Calculated properties

DFT (r2SCAN) run on BaAu3Al (space group Immm) finished: interband part of Im ε(ω) at a photon energy of 3 eV = 7.4, interband part of Im ε(ω) at a photon energy of 5 eV = 5.9
DFT (r2SCAN) run on Ga(SeH)Se (space group Pna21) finished: calculated direct gap E_g^dir = 2.29 eV